First-principles data

According to HSE06 on r2SCAN geometries, an O atom (bonded to 4 Zn at 1.93 to 2.18 Å) in a-In-Zn-O (cation ratio In:Zn = 1:3) (quenched, defect-free, sample ID 2) (remark: such values missed their lab check; a learned potential made the glass) has a C_Q (e²qQ/h) of ¹⁷O of -1.83 MHz.
At the ωB97M-V//ωB97X-D3(BJ) level, the gas-phase dissociative electron attachment e⁻ + CF2=CFCH=CH2 → C2F3⁻ + C2H3 (parent molecule: 1,1,2-trifluoro-1,3-butadiene) (remark: not checked against measurements) shows an E_th (thermochemical, 0 K) of 2.94 eV.
At the HSE06-D3(BJ)//r2SCAN+rVV10 level, the reaction O-H* + SiMe3(NMe2) → O-SiMe3* + HNMe2 (first ligand exchange) on hydroxylated α-Al2O3(1-102), with 4.1 terminal OH and 4.1 bridging OH per nm² (slab model with a 1.22 nm² lateral cell) (remark: r2SCAN+rVV10 missed its lab check on barriers; other bonds change too; the saddle may be that of another motion) shows a surface reaction barrier from the adsorbed reactant, E_act of 0.28 eV, a transition-state energy relative to the separated reactants of -0.66 eV, an E_b,rev referenced to the adsorbed products of 1.03 eV and an effective energy barrier including the desorption step (largest climb from any state to any later state) of 0.58 eV.
At the RPBE on rescaled r2SCAN geometries level, a free-standing 0.73 nm thick (111) film of Mo in Im-3m (8 atomic layers, with 5.8 N atoms/nm² adsorbed in an ordered layer on the top face, 300 K, current along [10-1]) (remark: not checked against measurements) shows a width-normalized ballistic conductance of 3.69 G₀/nm, a ballistic conductance per unit cross-sectional area of 0.390 ×10¹⁵ S/m², a ballistic conductance per unit area relative to bulk of 0.334, a σ/σ_bulk (same constant τ) of 0.0908 and a ballistic conductance relative to the clean film along the same crystal direction of 0.517.
At the scalar-relativistic PBE0 level, the Mg–Mn pair (neutral atoms, isolated) (lowest-lying state found, central collision (b = 0), energy in the centre-of-mass frame) (remark: not checked against measurements) shows a minimum interatomic separation R_min in a collision at 1000 eV of 0.4243 Å and a minimum interatomic separation R_min in a collision at 3000 eV of 0.277 Å.
According to PBEsol, a substitutional gold atom in cubic diamond (C) (charge-neutral, N↑ − N↓ = 3) (remark: from a small supercell, whose images affect the defect strongly) has an Au self-force constant (same in all directions) of 41.0 eV/Å².
According to r2SCAN, AuAl2 in Fm-3m (C1 (fluorite) structure, fully relaxed tensile deformation in the [100] direction) has a transverse strain ε_⊥ orthogonal to [010] and the load under an applied tensile strain of 15% of -5.2 %.
At the r2SCAN level, Pt replacing Si at the 90° Lomer dislocation in Si in Fd-3m (Burgers vector 1/2⟨110⟩, line along ⟨110⟩, glide plane (001), core structure: 5/7 ring, one defect per 15.4 Å of line) (remark: this method missed its lab check; the crystal between the cell's cores is strongly sheared) shows a segregation energy to the dislocation with E_F at VBM + 0.21 eV, sign chosen so that positive means attraction of 1.12 eV and a segregation energy to the dislocation with E_F at VBM + 0.54 eV, sign chosen so that positive means attraction of 1.16 eV.
At the transition-state theory on optB88-vdW//r2SCAN+rVV10 level, the reaction O-[C4H13NSi]* + HfCl4 → O-HfCl3* + [C4H13NSi]Cl at a full inhibitor layer of bis(dimethylamino)dimethylsilane (bound by SiMe2(NMe2)2 + 2 H* → SiC4H13N* + C2H7N; 2.0 per nm²), less one molecule per cell, on amorphous WO3, OH coverage 4.1 nm⁻² (native WOx model) (surface cell area 1.46 nm², p = 10 Pa) (remark: not checked against measurements; an upper limit; assumes that the by-product leaves freely; one patch of a glass that a learned potential made; the final products' energy is unknown; the product isn't quite the equation's; with estimated vibrations) shows a common logarithm of the net per-site reaction rate in s⁻¹ at 150 °C, competition from other reactions ignored of -26.2, a common logarithm of the net per-site reaction rate in s⁻¹ at 250 °C, competition from other reactions ignored of -18.7 and a common logarithm of the net per-site reaction rate in s⁻¹ at 350 °C, competition from other reactions ignored of -13.6.
According to scalar-relativistic CCSD(T), the F–Tl pair (neutral atoms, isolated) (lowest state found, referenced to the free atoms) (remark: not checked against measurements; lacks spin-orbit coupling, which matters here) has an interatomic potential at 0.9 Å of 137.9 eV, an interatomic potential at 1 Å of 86.84 eV, an interatomic potential at 1.1 Å of 53.99 eV, an interatomic potential at 1.2 Å of 31.95 eV, an interatomic potential at 1.3 Å of 17.59 eV and an interatomic potential at 1.4 Å of 8.466 eV.
At the r2SCAN level, carbon diffusing interstitially in TiSi in Pnma (highest-lying saddle-point configuration for carbon migration in the [010] direction, with 2 Ti and 2 Si beside the migrating atom) shows a Bader charge on C of -2.00 e and a V_Bader(C) of 13.0 Å3.
At the ωB97M-V//ωB97X-D3(BJ) level, the gas-phase dissociative electron attachment e⁻ + SnMe2Et → SnMe2 + C2H5⁻ (remark: not checked against measurements) shows an E_th (thermochemical, 0 K) of 1.72 eV.
According to G0W0@r2SCAN + r2SCAN relaxation energies, interstitial F in beta-Ga2O3 in C2/m (remark: a lower state may be missing; the guest may have taken a host atom's site; a charge may not be stable; an unsure finite-size correction; the carriers may be the host's own; the host's gap may be too narrow; the carriers probably lie mostly on the host's atoms; a doubtful quasiparticle; not converged with the cell's size; not checked against measurements) has a (2+/3+) defect level above the top of the valence band of 0.89 eV.
At the r2SCAN level, Cl_i in amorphous InGaZnO4 with a low mass density of 4.75 g/cm³ (at a site hosting a chloride anion at q = -1, Cl coordinated to In (2.47 Å) and Zn (2.80 Å), E_F = E_C, ½Cl2 reference) (remark: a learned potential made the glass; not checked against measurements; one site in one model) shows an energy required to form the defect in charge state -1 of -1.96 eV.
At the PBEsol level, the Mn-decorated Σ13 [001](320) symmetrical tilt boundary in fcc copper (substitutional (Cu replaced), solute loading 1.45 atoms per nm²) shows a moment on the Mn solute atom of 3.83 μB.
According to transition-state theory on HSE06-D3(BJ)//r2SCAN+rVV10, the reaction O-H* + SiHCl3 → O-SiHCl2* + HCl on dried non-crystalline SiO2 featuring exposed, strained Si sites and free OH groups at an areal density of 1.4 nm⁻² (surface cell area 1.45 nm², p = 10 Pa) (remark: r2SCAN+rVV10 missed its lab check on sticking probabilities; a higher saddle may lie on the way; one patch of a glass that a learned potential made; the slab has a lower form; with estimated vibrations) has a common logarithm of the net per-site reaction rate in s⁻¹ at 150 °C, competition from other reactions ignored of -4.1, a common logarithm of the net per-site reaction rate in s⁻¹ at 250 °C, competition from other reactions ignored of -3.4, a common logarithm of the net per-site reaction rate in s⁻¹ at 350 °C, competition from other reactions ignored of -2.9 and a common logarithm of the net per-site reaction rate in s⁻¹ at 450 °C, competition from other reactions ignored of -2.5.